Computed values

## bare W(110), trimethylaluminium adsorbed on a full inhibitor layer of bis(dimethylamino)dimethylsilane (bound by SiMe2(NMe2)2 → SiC4H12N* + C2H6N*; 1.3 per nm²), 1.48 nm² cell
r²SCAN+rVV10 results
shortest Al–C distance between the molecule and an inhibitor (Al in the molecule, C in the inhibitor): 2.62 Å
precursor Al height above the top non-hydrogen atom of the undisturbed layer: 2.1 Å
Q_Bader(adsorbate): -0.02 e